According to ωB97X-D3(BJ), gaseous GeH2(CO) (name: carbonyldihydridogermanium) has a centre-to-ligand Ge–H distance of 1.580 Å, a r(Ge-C) of 2.057 Å, a ∠C–Ge–H of 84 deg and an angle H-Ge-H of 94 deg.
At the B3LYP-D4/C-PCM level, the first intermediate in the aqueous cleavage of the Ge-H bond of GeH(GeH3)F-H (a cluster model of germanium) by OH⁻ (3 further explicit waters, etchant at 1 mol/L, associative path; at this point: adduct) shows an interatomic distance r(Ge-H) for the bond to the departing group of 1.541 Å, a new-bond length d(Ge–O) of 1.968 Å and an angle θ between the newly formed bond and the bond to the leaving group (LG) of 97 deg.
According to PBE0-D3(BJ), gaseous GeH2(OMe2) has a Ge-L bond length (L bound through H) of 1.599 Å, a Ge-L bond length (L bound through O) of 2.166 Å, an IAO partial charge of the central Ge atom of 0.07 e and a net Bader charge on the Ge center of 0.80 e.
At the ωB97X-D3(BJ) level, the insertion channel of the gas-phase SiH₂ + GeH₄ reaction leading to GeH₃SiH₃ shows a r(Ge···H) in the product (cleaved bond) of 3.20 Å, a Mayer bond order of the broken Ge-H bond in the product of 0.00, a Ge-Si distance in the product (new bond) of 2.36 Å, a Mayer bond order (MBO) of the newly formed Ge–Si bond in the product of 0.96, a Si-H distance in the product (new bond) of 1.49 Å and a Mayer bond order (MBO) of the newly formed Si–H bond in the product of 0.95.